Calculated properties

According to ωB97M-V/SMD//B3LYP-D4, the second intermediate in the aqueous cleavage of the Si-Si bond of SiH(OH)2-SiH3 (a cluster model of silicon) by OH⁻ with N(CH3)4⁺ (3 further explicit waters, etchant at 1 mol/L, its parts already together, associative path; at this point: with the bond broken and a new group on the center) has an IAO net charge q(Si) of the central atom of 1.66 e and an IAO partial charge of the leaving silicon atom of -0.29 e. At the ωB97M-V/SMD//B3LYP-D4 level, TS3 for Si–Ge bond cleavage in Si(OH)3-Ge(SiH3)3 (SiGe cluster model) by aqueous HF2⁻ (3 further explicit waters, etchant at 1 mol/L, associative path; at this point: H transfer) shows an IAO net charge q(Si) of the central atom of 1.95 e and an IAO partial charge of the leaving germanium atom of -0.40 e. According to ωB97M-V/SMD//B3LYP-D4, the second intermediate in the aqueous cleavage of the Si-Si bond of SiH(OH)-SiH2 in the ring SiH(OH)(SiH2)5 (a cluster model of amorphous silicon) by F⁻ (3 further explicit waters, etchant at 1 mol/L, associative path; at this point: with the bond broken and a new group on the center) has an IAO net charge q(Si) of the central atom of 1.28 e, an IAO partial charge of the leaving silicon atom of -0.29 e and a Si–F Wiberg index for the newly created bond of 0.60. According to ωB97M-V/SMD//B3LYP-D4, the second transition state in the aqueous cleavage of the Si-C bond of SiH-CH2 at a corner of the cage Si4(CH2)6, whose other corners bear H (a cluster model of SiC) by OH⁻ (3 further explicit waters, etchant at 1 mol/L, direct path with no adduct; at this point: H transfer) has an IAO net charge q(Si) of the central atom of 1.41 e and an IAO partial charge of the leaving carbon atom of -1.18 e. At the ωB97M-V/SMD//B3LYP-D4 level, the second intermediate in the aqueous cleavage of the Si-H bond of Si(SiH3)2(OH)-H (a cluster model of silicon) by OH⁻ (3 further explicit waters, etchant at 1 mol/L, associative path; at this point: with the bond broken and a new group on the center) shows an IAO net charge q(Si) of the central atom of 1.07 e and an IAO partial charge of the leaving hydrogen atom of -0.54 e. At the ωB97M-V/SMD//B3LYP-D4 level, the second intermediate (Int2) in aqueous F⁻ cleavage of the Si-Ge bond in the Si(GeH3)(OH)2-GeH3 SiGe cluster model (4 further explicit waters, etchant at 1 mol/L, associative path; at this point: with the bond broken and a new group on the center) shows an IAO net charge q(Si) of the central atom of 1.60 e, an IAO partial charge of the leaving germanium atom of -0.36 e and a Si–F Wiberg index for the newly created bond of 0.61. At the ωB97M-V/SMD//B3LYP-D4 level, the second intermediate in the aqueous cleavage of the Si-Si bond of SiH(OH)2-SiH3 (a cluster model of silicon) by HF with H3O⁺ (3 further explicit waters, etchant at 1 mol/L, its parts already together, associative path; at this point: with the bond broken and a new group on the center) shows an IAO net charge q(Si) of the central atom of 1.76 e, an IAO partial charge of the leaving silicon atom of -0.21 e and a Si–F Wiberg index for the newly created bond of 0.63.